Calculated properties

formula; symmetry; case; method; remark; result
heavily doped Si (Fd-3m) with N substituting for 0.463% of the host atoms (2.3×10²⁰ cm⁻³); -; periodic array of neutral dopants, at the undoped r2SCAN lattice, site symmetry 3m, no spin-orbit coupling; LAK on r2SCAN geometries; "not checked against measurements; another form is close in energy, and other methods may prefer it"; "doping-induced valence band edge shift (aligned at the host cores) -0.001 eV; retained spectral weight at the valence band maximum (VBM) 88 %; N character of the VBM 0.7 %; VBM exchange splitting ΔEex (minority − majority) -0.014 eV; shift of the conduction band minimum on doping, referenced to the host atomic cores 0.000 eV; remaining spectral weight at the bottom of the conduction band 84 %"
HfSiO4; I41/amd; vanadium (V, which isn't a vacancy) on Hf's site, in its lowest form at each charge; HSE06; "the supercell may bias an open shell's anisotropy; not checked against measurements"; "rate of change of formation energy with (001) in-plane biaxial tensile strain at charge 0 131 meV/%; strain derivative of the defect formation energy under uniaxial tension along [100], charge state 0 62 meV/%"
GaAs (F-43m) at a substitutional Al doping level of 3.4×10²⁰ cm⁻³ (Ga-site dopant fraction x = 1.56%); -; periodic array of neutral dopants, at the undoped r2SCAN lattice, no spin-orbit coupling; LAK on r2SCAN geometries; not checked against measurements; free carriers per dopant in the host bands 0.00
OH-terminated anatase TiO2(001) (4.7 terminal OH nm⁻²); -; "C atom (bonded to 3 H and N; one of 2 alike) of intact adsorbed HNMe2, coverage 0.78 per nm²"; r2SCAN ΔSCF on r2SCAN+rVV10 geometries; "not checked against measurements; the real surface's full reconstruction is left out; at best metastable, as a reacted form is lower"; "core-level C 1s binding-energy shift relative to C bonded to 3 H and N in gaseous HNMe2 -0.18 eV; initial-state part of the C 1s shift (relative to C bonded to 3 H and N in gaseous HNMe2) 1.24 eV; final-state (screening) part of the C 1s shift (relative to C bonded to 3 H and N in gaseous HNMe2) -1.42 eV"
amorphous indium zinc oxide (1:2 In:Zn) with one O replaced by F; -; at an O site originally bonded to Zn at 1.93 Å, Zn at 2.07 Å, Zn at 2.07 Å, Zn at 2.15 Å, Zn at 2.16 Å; HISS; "a learned potential made the glass; not checked against measurements; one site in one model"; O vacancy filling energy relative to ½F2 (q = +2 empty, q = +1 filled, EF at the CBM, negative if exothermic) -3.71 eV
theta-aluminum(III) oxide; C2/m; N_O, on the O site with 4 Al neighbours at a mean 1.93 Å, net spin 1 μB at charge 0 and 0 μB at charge -1, in a metastable form at charge 0; HSE06; -; "ΔQ (0/-1) 1.81 amu^½ Å; ΔR_max between charge states 0 and -1 0.18 angstrom"
CH2CH2OH adsorbed on Ru(0001) with a precoverage of 2.9 PF3 nm⁻²; -; 1.02 nm² cell; rev-vdW-DF2; -; "Bader charge on the adsorbate (net) -0.17 e; adsorption-induced work function change -0.61 eV; highest harmonic vibrational frequency of the adsorbate 3598 cm⁻¹"
monoclinic zirconium(IV) oxide; -; Ti_Zr, charge -1, spin 1/2, about C1 symmetry, nucleus: Zr with 7 O at 2.06 to 2.29 Å, 3.43 Å from the atom with the most spin; r2SCAN on HSE06 geometries; not checked against measurements; ⁹¹Zr quadrupole coupling constant CQ -20.0 MHz
(Si, C)-codoped rock-salt AlN with 2.08% of the cations replaced by Si and 2.08% of the anions by C; -; stress-free, one quasi-random Al47SiCN47 cell; r2SCAN+rVV10; this method missed its lab check; energy difference from the wurtzite phase, E − E_wurtzite 328.3 meV per formula unit
interstitial O near the interface of amorphous HfO2 on amorphous Al2O3; -; 1.8 Å into the amorphous HfO2 from interface 1, bonded to 2 Al + 1 O at charge +2, bonded to 4 Al at charge -2, Fermi level at the VBM of amorphous HfO2, against O2 molecules; r2SCAN; "one site in one model; not converged with the cell's size; its depth differs with its charge; not checked against measurements"; "defect formation energy in charge state -1 1.94 eV; defect formation energy in charge state -2 2.60 eV"
R3m-phase InGaZnO4 doped on the Ga site at P/(P + Ga) = 11.1 at.% (1.4×10²¹ P atoms/cm³); -; crystal with Ga and Zn in separate layers, periodic array of neutral dopants, at the undoped r2SCAN lattice, site symmetry m, no spin-orbit coupling; r2SCAN; "not checked against measurements; another form is close in energy, and other methods may prefer it"; height of the Fermi level above the conduction band bottom in the undoped crystal with the same free-electron density and a uniform neutralising background 1.888 eV
beryllium telluride; F-43m; (111) cleavage, cut between atomic planes 2.45 Å apart, with Be outermost on one side and Te on the other; r2SCAN+rVV10 on r2SCAN geometries; not checked against measurements; maximum traction under rigid separation (estimated at the r2SCAN peak-traction opening) 13.7 GPa
W_Mo–H_ad complex in free-standing monolayer 2H-MoTe2; -; -; HSE06; "the same atoms are lower as another defect; such values missed their lab check"; "ε(+/0) − Ev 0.90 eV; Ec − ε(+/0) 0.67 eV; CTL (+1/0) w.r.t. vacuum -4.32 eV; ε(0/-) − Ev 1.40 eV; Ec − ε(0/-) 0.17 eV; CTL (0/-1) w.r.t. vacuum -3.81 eV"
α-germanium; -; v_Ge-O_i associate, net spin 1 μB at charge -1 and 0 μB at charge -2; HSE06; -; "ε(-/2-) − Ev 0.59 eV; Ec − ε(-/2-) 0.20 eV"
Ti diffusion along the Σ13 symmetric tilt grain boundary of bcc Mo with boundary plane (510) and tilt axis [001]; -; -; RPBE; the same calculation in r2SCAN missed its lab check; "[001] diffusion activation energy, migration plus any defect formation 2.77 eV; [1-50] diffusion activation energy, migration plus any defect formation 4.18 eV; activation energy difference relative to bulk diffusion, along the easiest direction -1.32 eV; Qgb,min − Q_bulk + E_seg -1.45 eV"
dissociation of adsorbed SiBr3N(CH3)2 into adsorbed SiBr2N(CH3)2 and Br on Si/Ti-terminated C54 TiSi2(131) (a < b < c setting); -; -; optB88-vdW//rev-vdW-DF2; "the same calculation in rev-vdW-DF2 missed its lab check; no saddle was found on the path"; "E_max(proposed path) − E(adsorbed reactant) 0.07 eV; energy of the highest point on the proposed path relative to the gas-phase reactant -1.42 eV"